Calculated properties

r2SCAN+rVV10 with HSE06 band edges gives a film of TiN(001) on Zr-terminated SrZrO<sub>3</sub>(010) (orthorhombic perovskite type) an electron barrier height of 1.08 eV.
r2SCAN meta-GGA predicts that Be2PtRu in Fm-3m, #225 has a total magnetic moment per atom of 0.00 μB per atom.
r2SCAN+rVV10 predicts that Pm-3m KMnF<sub>3</sub>(110) covered by F-43m CdS(110), lattice match 2 has an interface separation energy of 0.769 J m⁻², a shortest interfacial contact distance of 2.39 Å and an interfacial dipole energy of 0.343 eV.
r2SCAN+rVV10 predicts that V<sub>2</sub>W<sub>2</sub>Ru intermetallic in #139 (partner: MgO(001)) has an interfacial adhesion work with MgO(001) computed using r2SCAN+rVV10 of 2.59 J m⁻².
r2SCAN+rVV10 gives Fm-3m HgF<sub>2</sub>(111) covered by P-3m1 ZrTe<sub>2</sub>(0001), lattice match 2 a shortest interfacial contact distance of 2.85 Å and an interfacial dipole energy of -1.29 eV.
r2SCAN+rVV10 gives P-4m2 AlInP<sub>2</sub>(100) [zincblende (110)] covered by Fm-3m CaF<sub>2</sub>(110) an interface separation energy of 1.30 J m⁻², a shortest interfacial contact distance of 1.80 Å and an interfacial dipole energy of -2.55 eV.
r2SCAN with HSE06 band edges predicts that Zn on BeTe(001) (remark: this method failed a lab check: a barrier's change between two contacts on one III–V crystal; this method failed a lab check: a barrier's change between two nitrides or other such compounds on Si or Ge) has an electron barrier height of 1.60 eV and a hole barrier height of 0.812 eV.
r2SCAN+rVV10 with HSE06 band edges gives the Fm-3m BaF<sub>2</sub>(111)/Cmcm CsCuO(110) heterojunction a valence band lineup (BaF<sub>2</sub> measured from CsCuO) of -5.91 eV and a conduction band lineup (BaF<sub>2</sub> measured from CsCuO) of 0.742 eV.
r2SCAN+rVV10 with HSE06 band edges predicts that Im-3m W(100) on I-42d CuAlTe2(001) (remark: this method failed a lab check: a barrier's change between two metals on one substrate) has an electron barrier height of 1.65 eV and a hole barrier height of 0.456 eV.
r2SCAN+rVV10 gives Fm-3m NaCl(100) covered by Fm-3m TiN(100) a shortest interfacial contact distance of 2.97 Å and an interfacial dipole energy of 0.171 eV.
r2SCAN+rVV10 gives Fm-3m KF(100) on I4/mmm Ba2ZrO4(001) an interface separation energy of 0.384 J m⁻², a shortest interfacial contact distance of 2.68 Å and an interfacial dipole energy of -0.513 eV.
r2SCAN meta-GGA gives Ru3Pt on amorphous HfSiO4 (remark: a learned potential made the glass) a vacuum work function of the electrode cleaved from the insulator of 4.70 eV and an unrelaxed interfacial separation energy per unit area of 1.11 J m⁻².
r2SCAN+rVV10 with HSE06 band edges gives the P6<sub>3</sub>/mmc BN(0001)/P-6m2 GaSe(0001) heterojunction, lattice match 2 a valence band lineup (BN measured from GaSe) of -1.16 eV and a conduction band lineup (BN measured from GaSe) of 2.58 eV.
r2SCAN+rVV10 gives a film of Cu<sub>3</sub>Au(111) on Ga-terminated Ti<sub>2</sub>GaC(0001) (211 MAX type) a work of interfacial separation per unit area of 2.81 J m⁻², a work of adhesion W<sub>ad</sub> (at most 2γ_metal) of 2.81 J m⁻², a θ<sub>c</sub> of 43.6 ° and an interfacial separation of 1.98 Å.
r2SCAN+rVV10 predicts that Fm-3m Pt(111) on Pm-3m ZrRu(111), fit 2 has an interface separation energy of 4.69 J m⁻², a shortest interfacial contact distance of 2.64 Å and a ΔΦ (Pt relative to ZrRu) of 1.71 eV.
HSE06 + spin-orbit coupling gives the Ge/Si<sub>0.375</sub>Ge<sub>0.625</sub> interface, strained to Si<sub>0.5</sub>Ge<sub>0.5</sub> (001) a conduction band lineup (Si<sub>0.375</sub>Ge<sub>0.625</sub> measured from Ge) of -0.136 eV, a valence band lineup (Ge measured from Si<sub>0.375</sub>Ge<sub>0.625</sub>) of 0.391 eV, a calculated energy gap of Ge of 0.681 eV and a calculated energy gap of Si<sub>0.375</sub>Ge<sub>0.625</sub> of 0.936 eV.
r2SCAN+rVV10 gives Pm-3m BaNbO<sub>3</sub>(100) covered by Fm-3m TiN(100) an interface separation energy of 3.11 J m⁻², a shortest interfacial contact distance of 2.12 Å and a ΔΦ (TiN relative to BaNbO<sub>3</sub>) of 0.207 eV.
r2SCAN meta-GGA gives ThCoC2 in Amm2 a volume per atom of 13.1 Å³ per atom.
r2SCAN+rVV10 gives Fd-3m Ge(111) covered by Fm-3m Au(111), lattice match 3 (remark: this method failed a lab check: work of separation) an interface separation energy of 2.12 J m⁻².
r2SCAN+rVV10 with HSE06 band edges gives the Pnma YAlO<sub>3</sub>(001)/P2/c YTaO<sub>4</sub>(001) heterojunction a valence band lineup (YAlO<sub>3</sub> measured from YTaO<sub>4</sub>) of 0.0943 eV and a conduction band lineup (YAlO<sub>3</sub> measured from YTaO<sub>4</sub>) of 1.82 eV.
r2SCAN+rVV10 with HSE06 band edges gives the Pbcn CaB<sub>2</sub>O<sub>4</sub>(001)/F-43m InP(110) heterojunction a valence band lineup (CaB<sub>2</sub>O<sub>4</sub> measured from InP) of -2.50 eV and a conduction band lineup (CaB<sub>2</sub>O<sub>4</sub> measured from InP) of 3.34 eV.
r2SCAN+rVV10 with HSE06 band edges predicts that the Pm-3m CuAu<sub>3</sub>(111)/I4<sub>1</sub>22 CdAs<sub>2</sub>(110) contact (remark: this method failed a lab check: a barrier's change between two metals on one substrate) has an electron barrier height of 0.363 eV and a hole barrier height of 0.547 eV.
r2SCAN+rVV10 predicts that Pnma SrZnO<sub>2</sub>(001) covered by Fm-3m NaCl(100) has an interface separation energy of 0.642 J m⁻², a shortest interfacial contact distance of 2.18 Å and an interfacial dipole energy of -1.06 eV.
r2SCAN meta-GGA gives Sc on BAs(001) an interface energy per unit area of -2.77 J m⁻².
r2SCAN+rVV10 with HSE06 band edges gives the I4/mmm ZrAl<sub>3</sub>(001)/Pm-3m BaSnO<sub>3</sub>(100) contact (remark: this method failed a lab check: a barrier's change between two metals on one substrate) an electron barrier height of -1.29 eV and a hole barrier height of 3.87 eV.
r2SCAN meta-GGA gives Sc<sub>2</sub>TiV<sub>5</sub>Mo<sub>4</sub>B<sub>8</sub>C<sub>4</sub> in #65 a ρ of 6.18 g/cm³, an atomization energy per atom of 6.47 eV atom⁻¹ and a DOS at the Fermi level of 0.456 per eV per atom.
HSE06 + spin-orbit coupling predicts that the Si<sub>0.8125</sub>Ge<sub>0.1875</sub>/Si<sub>0.875</sub>Sn<sub>0.125</sub> interface, strained to Si (001) has a conduction band lineup (Si<sub>0.875</sub>Sn<sub>0.125</sub> measured from Si<sub>0.8125</sub>Ge<sub>0.1875</sub>) of -0.0855 eV, a valence band lineup (Si<sub>0.8125</sub>Ge<sub>0.1875</sub> measured from Si<sub>0.875</sub>Sn<sub>0.125</sub>) of -0.295 eV, a calculated energy gap of Si<sub>0.8125</sub>Ge<sub>0.1875</sub> of 0.980 eV and a calculated energy gap of Si<sub>0.875</sub>Sn<sub>0.125</sub> of 0.600 eV.
r2SCAN+rVV10 with HSE06 band edges gives the P6<sub>3</sub>/mmc Ti<sub>2</sub>AlN(0001)/P4/nmm SnO(001) contact (remark: this method failed a lab check: a barrier's change between two metals on one substrate) an electron barrier height of -0.106 eV and a hole barrier height of 0.348 eV.
r2SCAN+rVV10 predicts that Fm-3m CeO<sub>2</sub>(111) covered by Fm-3m Pt(111), lattice match 3 has a shortest interfacial contact distance of 2.04 Å and an interfacial dipole energy of 1.20 eV.
r2SCAN+rVV10 gives P6/mmm SrPd<sub>5</sub>(0001) covered by Fm-3m Al(100), lattice match 4 an interface separation energy of 4.85 J m⁻², a shortest interfacial contact distance of 2.45 Å and a ΔΦ (Al relative to SrPd<sub>5</sub>) of -0.828 eV.
r2SCAN meta-GGA gives zirconium beryllium boride (Zr<sub>3</sub>BeB<sub>5</sub>) in #38 (partner: Mg(0001)) a r2SCAN work of adhesion to Mg(0001) of 1.95 J m⁻² and a wetting ratio W<sub>ad</sub>/2γ with Mg(0001) (r²SCAN) of 1.60.
r2SCAN+rVV10 gives P4<sub>2</sub>/mnm GeO<sub>2</sub>(110) covered by Pmmn RuB<sub>2</sub>(001) (remark: this method failed a lab check: work of separation) an interface separation energy of 1.59 J m⁻².